Computed values

r2SCAN+rVV10 run on AlN(0001), with three F for every four top Al atoms, surface F atom (bonded to Al; level with the adsorbate-free surface's top heavy atom; one of 5 alike) beside intact adsorbed WF6, coverage 1.00 per nm² (remark: the slab has an unscreened polarization field; a bond of the surface opens) finished: F–Al bond length = 1.65 Å
r2SCAN+rVV10 run on hydroxylated (1-102) surface of α-Al2O3 with OH coverages of 4.1 nm⁻² (terminal) and 4.1 nm⁻² (bridging), F atom (bonded to Al of the surface; accepting 2 H bonds from O) of reacted HF (split into F (on Al) and H (on O)), surface concentration Γ = 0.82 nm⁻² (remark: other products may be lower) finished: F(adsorbate)-Al(surface) bond distance = 1.75 Å, shortest accepted hydrogen-bond distance r(H···A) with O as donor = 1.79 Å, height h above the top non-H atom of the adsorbate-free slab = 0.0 Å